amorphous phase of In-Ga-Zn-O with 10:1:1 cation stoichiometry, In atom (with a share of the trapped electrons; neighbours O at 2.11, 2.14, 2.26 and 2.27 Å; nearest metal In at 3.11 Å; 1.75 Å from the defect) at an O vacancy with one H 3.1 Å away (charge -1; as H on metal; the missing O was bonded to 4 In; the metals nearest to the vacant site are In at 1.7 Å, In at 1.9 Å, In at 2.2 Å, In at 3.1 Å and In at 3.7 Å)
functional: r2SCAN
remark: not checked against measurements; a learned potential made the glass; it may ionize in a larger cell; metals trap two of the electrons, and in HSE06 such forms are almost never as stable as charge +1; without the cell's charged background, about 0.2 eV higher per unit of positive charge; with the core hole its sign may differ
initial-state In 1s binding-energy shift (relative to its element's mean in the defect-free film): 0.04 eV
initial-state In 1s binding-energy shift (relative to the same atom without the defect): 0.22 eV